| Compound | Space group | Case | Theory | Remark | Result |
|---|---|---|---|---|---|
| α-Al2O3 | R-3c | Mo on Al's site, charge 0, spin 3/2, about C3 symmetry, nucleus: O with 3 Al at 1.82 to 1.97 Å and 1 Mo at 2.03 Å, 2.03 Å from the atom with the most spin, mean of 3 alike | PBEsol on HSE06 geometries | - | isotropic ¹⁷O hyperfine coupling a 0.42 MHz; axial ¹⁷O hyperfine coupling b (A∥ = a + 2b) 2.23 MHz; quadrupole coupling eQVzz/h of ¹⁷O 2.06 MHz; net spin on the atom (in its Voronoi cell) 0.116 electrons |
| amorphous In-Ga-Zn oxide (In:Ga:Zn = 1:4:1) | - | O atom (neighbours Ga at 1.84 Å (which has 4 O), Ga at 1.96 Å (5 O), In at 2.11 Å (5 O)), defect-free, quenched sample 3, 1 eV broadening, energy scale calibrated to ZnO's measured peak | LAK with a full core hole on r²SCAN geometries | such values missed their lab check; a learned potential made the glass | onset of the O K-edge absorption (where the cross-section reaches 0.25 Mb) 532.17 eV; centroid of the O K-edge absorption (over 528 to 548 eV) 538.64 eV; peak energy of the O K-edge absorption (1st of 2 peaks) 533.9 eV; peak energy of the O K-edge absorption (2nd of 2 peaks) 538.7 eV |
| the reaction MoH2Cp2* → MoH2(cyclo[CCHCHCHCH])(Cp)* + H* on Mo(111) | - | - | optB88-vdW//rev-vdW-DF2 | the same calculation in rev-vdW-DF2 missed its lab check; an adsorbate's ring lies on the surface, and has nearly left its metal; it probably has a faster way to split; only an estimate, as no saddle converged; further bonds break past the saddle | activation barrier from the adsorbed reactant 1.24 eV |
| m-HfO2(-111) fluorinated to 18.3 F per nm² | - | reaction HfH3* + F* + SiH4(g) → HfH4* + SiH3F(g) at a top Hf atom (originally bonded to 6 F; already out on the surface, 6.3 Å from its lattice site), rebuilt surface, 1.31 nm² simulation cell | RPBE//r²SCAN+rVV10 | not checked against measurements; includes a rearrangement of the surface; the last uptake includes an O atom's return to its site; the surface has many rebuilt forms, and lower ones may exist; the surface is metastable, as it has a lower form | reaction energy of the ligand's uptake 0.25 eV |